When a recoiling N atom in GaN (P63mc) (wurtzite structure, bonded to 4 Ga, 192-atom cell at 0 K, kicked about 3° off the line of one of its bonds, towards that neighbour, 3° from pointing at a bonded neighbour, 71° from the c axis, on a line that passes 0.1 Å from the Ga atom 1.9 Å ahead) is calculated with r2SCAN molecular dynamics, the maximum displacement of the primary knock-on atom after a recoil of 29.7 eV is 4.59 Å.